First-principles data

We ran transition-state theory on r2SCAN+rVV10 on MoO2Br2 adsorbed on a-SiO2 with an OH site density of 4.1 sites/nm² (supercell area of 1.45 nm²) (remark: not checked against measurements; one patch of a glass that a learned potential made; the slab has a lower form) and found that its Arrhenius activation energy of molecular desorption at 250 °C is 0.78 eV, its log10 of the desorption prefactor of the molecularly adsorbed species in s⁻¹ at 250 °C is 17.8, its log10 of the rate coefficient for molecular desorption in s⁻¹ at 150 °C is 8.5, its log10 of the rate coefficient for molecular desorption in s⁻¹ at 250 °C is 10.3, its log10 of the rate coefficient for molecular desorption in s⁻¹ at 350 °C is 11.5 and its log10 of the rate coefficient for molecular desorption in s⁻¹ at 450 °C is 12.3.